Computed values

## amorphous InGaZnO4 quenched at 3 K/ps, Ga atom (bonded to 4 O at 1.83 to 1.89 Å), melt-quench model no. 5, without defects
LAK on r2SCAN geometries results
remark: such values missed their lab check; a learned potential made the glass
⁷¹Ga QCC (C_Q): -15.8 MHz

## Ga2O3 (amorphous), Ga atom (neighbours O at 1.76, 1.85 and 1.90 Å; H at 1.56 Å; nearest metal Ga at 3.10 Å; 1.56 Å from the defect) at an O vacancy holding two H (charge +2; as one H on metal and a hydroxyl; the missing O was bonded to 4 Ga; nearest metals Ga at 1.8 Å, Ga at 2.1 Å, Ga at 2.2 Å, Ga at 2.4 Å and Ga at 3.3 Å)
r2SCAN results
remark: such values missed their lab check; a learned potential made the glass
⁷¹Ga QCC (C_Q): -27.8 MHz
EFG tensor asymmetry: 0.29